- Sn3S4Se2 (space group P-3m1): MACE-MPA-0+D3(BJ) (machine-learned potential) volume 23.6 Å³/atom
- CaZn2NSb (space group Pmmm, No. 47): PBEsol volume 17.5 Å³/atom
- HfTi3Si4 (space group P21/m, No. 11), -1.5% uniaxial deformation along [100]: MACE-MPA-0 (machine-learned potential) volume 15.3 Å³/atom
- Al8Te4Se3S (space group P3m1, No. 156), -1.2% (0001) biaxial strain: r²SCAN+D3(BJ) volume 27.0 Å³/atom
- Al2GeSiO7 (space group Cm, No. 8): SevenNet-0 (machine-learned potential) volume 10.8 Å³/atom
- Nb3W2Mo (space group P3m1, No. 156), +1.6% uniaxial deformation along [11-20]: PBE volume 17.0 Å³/atom
- MoRu2Ir2Al4 (space group P3m1, No. 156), +1.5% uniaxial deformation along [0001]: LDA volume 16.5 Å³/atom
- CuPt-ordered Ga2PAs (space group R3m), +3% uniaxial strain along [0001]: MACE-MPA-0 (machine-learned potential) volume 22.6 Å³/atom
- BaLaCu2O6 (space group P4/mmm, No. 123): r²SCAN volume 11.8 Å³/atom
- B2 ScAl, +2.4% (001) biaxial strain: PET-OMAD-S (machine-learned potential) volume 19.0 Å³/atom
- CSi3 (space group R3m): PBE volume 14.8 Å³/atom
- In2AlN2As (space group P3m1): PET-OMat-S (machine-learned potential) volume 17.9 Å³/atom